First-principles data

[r2SCAN] SrBiB2O6 [C2/c]: minimum B–O interatomic distance = 1.36 Å, minimum Bi–O interatomic distance = 2.24 Å, minimum Sr–O interatomic distance = 2.50 Å
[r2SCAN] In2Pd4Ti3 [C2/m]: minimum Ti–Pd interatomic distance = 2.71 Å, minimum Pd–In interatomic distance = 2.73 Å
[r2SCAN+rVV10] Au3K3Cl8 [C2/c]: minimum Au–Cl interatomic distance = 2.30 Å, minimum K–Cl interatomic distance = 3.13 Å
[r2SCAN+rVV10] BiK2RbI6 [R3]: minimum Bi–I interatomic distance = 3.08 Å, minimum K–I interatomic distance = 3.44 Å, minimum Rb–I interatomic distance = 3.52 Å
[r2SCAN] WNb3B4 [Pm]: B–B nearest-neighbor distance = 1.88 Å, minimum W–B interatomic distance = 2.35 Å, minimum Nb–B interatomic distance = 2.37 Å
[r2SCAN] BaRhIr2Ga4 [R-3m]: minimum Rh–Ga interatomic distance = 2.54 Å, minimum Ir–Ga interatomic distance = 2.57 Å, minimum Ba–Ga interatomic distance = 3.34 Å
[r2SCAN] PuTlNa2O6 [P21/c]: minimum Pu–O interatomic distance = 1.91 Å, minimum Tl–O interatomic distance = 2.03 Å, minimum Na–O interatomic distance = 2.34 Å
[r2SCAN+rVV10] KLiReBr6 [P-31c]: minimum Re–Br interatomic distance = 2.52 Å, minimum Li–Br interatomic distance = 2.69 Å, minimum K–Br interatomic distance = 3.20 Å